First-principles data

According to r²SCAN, CaHf2Ir2 (No. 139) has a density of states within about 0.2 eV of the Fermi energy of 0.631 states/eV per atom, a direction-averaged Drude plasma frequency of 3.731 eV, an intraband plasma energy for polarisation parallel to the basal plane of 3.387 eV, a Drude plasma frequency for light polarized along c of 4.338 eV, a direction-averaged ρλ of 16.56 10⁻¹⁶ Ω m² and a (ρλ)_ab of 19.48 10⁻¹⁶ Ω m².
According to rMS-RPBEl, Nb4CuGaC2 (No. 187) has a density of states within about 0.2 eV of the Fermi energy of 0.411 states/eV per atom.
According to LAK, Ti2As (No. 189) (remark: doubtful: the average over energy may be far from the value at the Fermi level itself, and can even change the other way) has a density of states within about 0.2 eV of the Fermi energy of 1.142 states/eV per atom.
According to optB86b-vdW, purple plague (AuAl2) (Fm-3m) (-1.5% biaxial strain in the (111) plane) has a density of states within about 0.2 eV of the Fermi energy of 0.302 states/eV per atom, a mean Fermi speed of 10.65 10⁵ m/s, a strain energy of 4.012 meV per atom and an average in-plane stress (tensile positive) of -2.506 GPa.